DFT results

the study of a defect (r2SCAN+rVV10, against HSE06's band edges) run on ordered CdTe0.25Se0.75 in #25, Sn substituting for Se finished: defect formation enthalpy at mid-gap E_F under the growth conditions most favourable to the defect = 1.75 eV
DD-RSH-CAM with spin-orbit coupling run on ordered ZnSe0.75S0.25 in #160 finished: calculated excess of the smallest direct bandgap over the fundamental bandgap at the DD-RSH-CAM level = 0.00 eV
r2SCAN+U run on Co2GeO4 in #227 finished: ΔE_f = -1.59 eV atom⁻¹
DFT (r2SCAN) run on K3SnSe3 in P21/c finished: rigidity modulus = 10 GPa, elastic modulus = 26 GPa
DFT (r2SCAN) run on GdCoSi2 in #63 finished: atomic volume = 16.3 Å^3/atom
the study of a defect (r2SCAN+rVV10, against HSE06's band edges, with one trapped carrier's self-interaction removed) run on cinnabar-type HgSe in P3221, Cu on Hg's site finished: defect formation enthalpy at mid-gap E_F under the growth conditions most favourable to the defect = 0.56 eV
hybrid DFT (HSE06) run on MgMnO3 in #148 finished: calculated minimum direct energy gap = 4.24 eV
DFT (r2SCAN) run on K2MoO4 in #12 finished: separation between the STH level and the top of the valence band = 2.32 eV, self-trapping energy of the hole polaron = 0.72 eV, depth of the self-trapped hole level on O = 2.32 eV
DFT (r2SCAN) run on YSn2 in #63, (111) facet finished: E_vac − E_F = 3.97 eV
GW (G0W0 from r2SCAN) run on C40 CrSi2 in #180 finished: calculated E_gap = 0.53 eV [measured: band gap 0.36 eV (single crystal, indirect, optical)]
r2SCAN0 run on Sr23Hf4TiO32 in #65 (remark: the magnetic order is undecided) finished: net spin moment = 0.03 μ_B/atom
hybrid DFT (HSE06) run on Ag16Zn8FeSn7Te8S24 in #8 finished: calculated E_gap = 0.00 eV
DD-RSH-CAM with spin-orbit coupling run on wolframite-type ScNbO4 finished: calculated excess of the smallest direct bandgap over the fundamental bandgap at the DD-RSH-CAM level = 0.06 eV
DFT (LDA) run on rock-salt TaC finished: volumetric mass density = 14.91 g/cm³, E_hull (compound itself excluded from the hull) = -24 meV/atom, electronic density of states at the Fermi level N(E_F) = 0.31 per eV per atom [measured: density 14.65 g/cm³ (NaCl type, X-ray)]
DFT (r2SCAN) run on Ca7Sn16IrO32 in #1 (remark: the magnetic order is undecided) finished: net spin moment = 0.02 μ_B/atom
DFT (r2SCAN) run on Ta2VOs in #225 finished: bulk modulus B_0 = 251 GPa